Computed values

Within r²SCAN+rVV10, a free-standing (-101) film of 8 cation layers cut from monoclinic (P21/c) HfO2 (with 3 H2O taken up on each face per 35 Å² cell) (remark: not checked against measurements; sensitive to the arrangement of H) is found to have an avg. O bond length (O CN = 3, lower-E_vac side) of 2.08 angstrom, an avg. O Bader charge (bound to 3 cations, lower-E_vac face) of -1.29 e, an average bond length d of OH with 1 cation neighbor on the lower-vacuum-level side of 2.09 angstrom, a mean Bader charge on OH coordinated to 1 cation on the lower-vacuum-level side of -0.68 e, a mean d(cation–OH) for OH bonded to 2 cations on the face with lower E_vac of 2.12 angstrom and an average Bader charge of OH bridging 2 cations on the termination with the lower vacuum level of -0.67 e. Within rev-vdW-DF2, a bilayer of α-In2Se3 (fourfold side down) on α-In2Se3 (fourfold side up) midway between AcBbA BcCaB and AcBbA CaAbC stacking (under a vertical pressure of 8 GPa, sites lettered from the bottom, anions in capitals) (remark: not checked against measurements; a layer's own planes slip at some shifts, so it may keep its form only by symmetry; the stacking is a saddle in r2SCAN+rVV10 once the layers' own planes may shear; sensitive to the choice of valence shells) is found to have an energy (enthalpy) relative to AcBbA BcCaB stacking of 93.00 meV per unit cell and a d_int (distance between the layers' facing atomic planes) of 2.453 angstrom. Within r²SCAN+rVV10, the reaction MoO2(acac)2 → C10H13MoO6* + H* (by C-H scission; MoO2(acac)2 = bis(acetylacetonato)dioxomolybdenum) at a full inhibitor layer of acetic acid (bound by AcOH → C2H3O* + O* + ½ H2; 3.9 per nm²), less one molecule per cell, on Mo (110), bare (1.54 nm² cell) is found to have a partial charge of the reacting Mo atom at the transition state from Bader analysis of 0.73 e, a partial charge of the reacting C atom at the transition state from Bader analysis of -0.07 e and a partial charge of the reacting H atom at the transition state from Bader analysis of -0.22 e. Within PBEsol on HSE06 geometries, an O vacancy with added N (charge -1; 0.9 Å into the amorphous InGaZnO4 from the interface; nearest its centre are N at 0.0 Å, Si at 1.7 Å and Ga at 1.9 Å) in a stack of a-SiO2-coated a-InGaZnO4 (remark: atoms' shifts narrowly missed their lab check; one small model of the interface) is found to have a defect-induced O 1s BE shift in the initial-state approximation (one atom, 3.6 Å from the defect center) of -0.45 eV and a defect-induced In 3d BE shift in the initial-state approximation (one atom, 3.6 Å from the defect center) of -0.24 eV. Within HSE06 on r²SCAN geometries, a Zn atom (neighbours O at 1.91, 1.98 and 2.05 Å; nearest metal Zn at 2.81 Å; 2.03 Å from the defect) with the most spin in its sphere at an O vacancy holding one H (charge 0; as H on metal; the missing O was bonded to 5 Zn; nearest metals Zn at 2.0 Å, Zn at 2.2 Å, Zn at 2.2 Å, Zn at 2.4 Å and Zn at 2.4 Å) in gallium zinc oxide (amorphous, 1 Ga per 5 Zn) (remark: not checked against measurements; a learned potential made the glass; it may ionize in a larger cell; the isotropic part lacks core polarization; this form is never the stable one in HSE06) is found to have an isotropic value of the ⁶⁷Zn hyperfine A tensor of 351 MHz, a ⁶⁷Zn hyperfine principal value (smallest in magnitude) of 339 MHz, a ⁶⁷Zn hyperfine coupling Ayy (intermediate-magnitude principal value) of 343 MHz and a largest-magnitude principal component of the zinc-67 hyperfine interaction of 372 MHz. Within DD-r²SCAN, Hf-site Fe in ordered Hf0.5Zr0.5O2 (Pc, no. 7) (an ordered alloy, in its lowest form at each charge) (remark: the supercell may bias an open shell's anisotropy; not checked against measurements) is found to have a slope of defect formation energy vs. (001) biaxial tensile strain, charge state -2, Fermi level at VBM of -37 meV/% and a strain derivative of the defect formation energy under uniaxial tension along [100], charge state -2, Fermi level at the VBM of 32 meV/%. SiCl3OC(CH3)(CHC(CH3)(O))_ad → acac_ad + SiCl3_ad on CoSi2(111) (Si termination) (acac: acetylacetonate) was studied in harmonic transition-state theory on rev-vdW-DF2 (remark: this method missed its lab check on barriers; a lower, chelated state may have been missed; DFT didn't follow the whole path), where its base-10 logarithm of the forward reaction rate constant in s⁻¹ at 200 °C equals -2.2, its base-10 logarithm of the forward reaction rate constant in s⁻¹ at 300 °C equals 0.4 and its base-10 logarithm of the forward reaction rate constant in s⁻¹ at 400 °C equals 2.2. gaseous In(OH)2 (name: dihydroxoindium) was studied in binary-encounter-Bethe (BEB) theory on Hartree-Fock orbitals with an ωB97M-V threshold (remark: not checked against measurements), where its total EI cross section (70 eV) equals 7.31 Å², its total EI cross section (100 eV) equals 7.46 Å², its total EI cross section (200 eV) equals 6.47 Å², its total EI cross section (500 eV) equals 4.14 Å² and its total EI cross section (1000 eV) equals 2.61 Å². Within r²SCAN+rVV10, an N dangling bond (backed by two Si) near the interface of Si3N4 on the polar faces of GaN (4.8 Å into the amorphous Si3N4 from interface 2, the N face, (000-1), of GaN against Si3N4, total charge 0, reaction: N• + H2 → N-H + H) (remark: one path at one site in one model; not checked against measurements) is found to have an energy change from the isolated neutral dangling bond and gaseous H2 to the initial state of 0.30 eV, an energy of the transition state with respect to the neutral dangling bond plus free H2 of 0.36 eV, a final-state energy relative to the isolated neutral dangling bond and gas-phase H2 of -0.12 eV and a reaction energy at infinite separation of reactants and products of -0.03 eV. Within optB88-vdW//r²SCAN+rVV10, the reaction [CH2S]H* + RuO4 → [CH2S]ORuO2(OH)* at a full inhibitor layer of methanethiol (bound by MeSH → CH3S* + ½ H2; 6.1 per nm²) on Cu (111), bare (1.48 nm² cell) (remark: not checked against measurements; the adsorbed precursor is ionized, so this holds only at about one per cell) is found to have an activation barrier from the adsorbed state of 1.09 eV. polar orthorhombic (Pca21) ZrO2 with Ba on 3.12% of the cation sites and compensating vacancies on 1.56% of the O sites ((111) film at 0% biaxial strain, one quasi-random Zr31BaO63 cell) was studied in r²SCAN+rVV10, where its mean BEC of Ba equals 2.86 e, its mean BEC of Zr equals 5.35 e and its mean BEC of O equals -2.68 e. Within transition-state theory on r²SCAN+rVV10, the ligand transfer F* + SiHCl(CH3)2 → Cl* + SiHF(CH3)2, which hands Cl to a top Al atom (originally bonded to 3 O and 3 F) on fluorinated (0001)-oriented alpha-phase Al2O3, fluorine areal density 15.3×10¹⁴ cm⁻² (1.37 nm² cell) (remark: this method missed its lab check on barriers; a surface atom is also pulled from its site) is found to have a log10 of the rate constant (s⁻¹) from the adsorbed state at 150 °C of -20.8, a log10 of the rate constant (s⁻¹) from the adsorbed state at 250 °C of -14.4 and a log10 of the rate constant (s⁻¹) from the adsorbed state at 350 °C of -10.0. Ge on Si's site in 4H-SiC (P63mc) (in its lowest form at each charge) was studied in DD-r²SCAN (remark: not checked against measurements), where its algebraically smallest eigenvalue of Pij, the elastic dipole tensor, in the 0 charge state (positive if the crystal expands) equals 4.2 eV, its intermediate eigenvalue of the elastic dipole tensor in charge state 0 (positive for lattice expansion) equals 4.3 eV and its elastic dipole tensor, max. principal value (q = 0, > 0 for expansion) equals 4.3 eV. Within r²SCAN ΔSCF, a complex of O-site C and Zr-site Mg in baddeleyite (ZrO2) (charge +2, on the O site with 3 Zr at 2.05 to 2.16 Å, atom: O with 1 C at 1.31 Å, 1 Mg at 2.22 Å and 2 Zr at 2.47 to 2.65 Å, 1.3 Å from the defect) (remark: such values missed their lab check) is found to have a ΔEB(O 1s) relative to the same site in the perfect lattice of 2.80 eV, a ΔEB(O 1s) relative to the perfect-crystal O site average of 2.58 eV, an initial-state component of the oxygen 1s XPS chemical shift, referenced to the same crystallographic site in the defect-free host of 2.35 eV and a final-state relaxation contribution to the O 1s BE shift from the perfect-lattice value at the same site of 0.45 eV. Within r²SCAN+rVV10, the reaction Ru(EtCp)2 → C14H17Ru* + H* (by C-H scission; Ru(EtCp)2 = bis(ethylcyclopentadienyl)ruthenium) at a full inhibitor layer of hexanethiol (bound by HexSH → C6H13S* + ½ H2; 5.7 per nm²), less one molecule per cell, on bare Ru(0001) (1.57 nm² cell) (remark: not checked against measurements) is found to have a saddle-point energy relative to the isolated reactants of 0.96 eV, an activation barrier from the adsorbed state of 1.52 eV, a ΔETS = ETS(with inhibitor) − ETS(without inhibitor), best site on each surface of 3.25 eV and a ΔE_rxn (separated reactants → adsorbed products) of 0.21 eV. Within transition-state theory on HSE06-D3(BJ)//r²SCAN+rVV10, the reaction O-[C3H9Si]* + Ru(acac)2(CO)2 → O-Ru(acac)(CO)2* + [C3H9Si]acac (Ru(acac)2(CO)2 = bis(acetylacetonato)dicarbonylruthenium) at a full inhibitor layer of (dimethylamino)trimethylsilane (bound by SiMe3(NMe2) + H* → SiC3H9* + C2H7N; 0.7 per nm²) on methylated amorphous SiO2 as a model for SiOCH, with 2.8 Si–CH3 nm⁻² and 1.4 OH nm⁻² (1.45 nm² cell, gas at 10 Pa) (remark: not checked against measurements; one patch of a glass that a learned potential made; the slab may have a lower form; with estimated vibrations) is found to have a log10 of the surface reaction rate constant relative to the adsorbed state, k in s⁻¹, T = 250 °C of -23.2.